| crystal | symmetry | system | functional | remark | smallest-magnitude principal value of the ²⁹Si hyperfine tensor [MHz] | ²⁹Si A-tensor principal component of second-largest magnitude [MHz] | ²⁹Si A-tensor eigenvalue of greatest magnitude [MHz] |
|---|---|---|---|---|---|---|---|
| beta-Si3N4 | - | Sb(N) center, charge +1, spin 1/2, on the N site with 3 Si at a mean 1.74 Å, about Cs symmetry, nucleus: Si with 4 N at 1.68 to 1.96 Å, 2.61 Å from the atom with the most spin | HSE06 hybrid DFT | this charge is never the stable one; the isotropic part lacks core polarization | 8.03 | 8.22 | -28.2 |
| 4H-SiC | - | F(i)–O(i) center, 4H polytype, charge 0, spin 1/2, about Cs symmetry, nucleus: Si with 4 C at 1.85 to 1.89 Å, 1.85 Å from the atom with the most spin, mean of 2 alike | HSE06 hybrid DFT | this charge is never the stable one; the isotropic part lacks core polarization | 8.19 | 10.5 | 12.2 |
| Si | - | interstitial vanadium, charge 0, spin 5/2, about Td symmetry, nucleus: Si with 4 Si at 2.35 to 2.40 Å and 1 V at 2.72 Å, 2.72 Å from the atom with the most spin, mean of 6 alike | HSE06 hybrid DFT | the ground state is unsure; rough, as it's sensitive to the k-mesh; the isotropic part lacks core polarization | 3.74 | 7.94 | 8.70 |
| α-quartz SiO2 | P3_221 | Au(Si) center, charge -2, spin 1/2, about C1 symmetry, nucleus: Si with 4 O at 1.56 to 1.65 Å, 3.35 Å from the atom with the most spin | HSE06 hybrid DFT | the isotropic part lacks core polarization | -3.58 | -4.08 | -9.76 |
| zincblende Si0.5Ge0.5 | - | P(Si)–H(i) center, an ordered alloy, charge +1, spin 1/2, about C3v symmetry, nucleus: Si with 4 Ge at 2.39 to 2.40 Å, 5.79 Å from the atom with the most spin, mean of 3 alike | HSE06 hybrid DFT | this charge is never the stable one; the isotropic part lacks core polarization | -20.5 | -21.0 | -27.4 |